Simulation summary

Formula & Symmetry & Functional & Remark & ΔE_mix vs. R3m SrCaNCl and R3m SrZnNCl [meV per atom] \\
\hline
monoclinic Sr3CaZn2N3Cl3 & #8 & HISS & doubtful: it includes the strain energy of another functional's geometry & -57.54 \\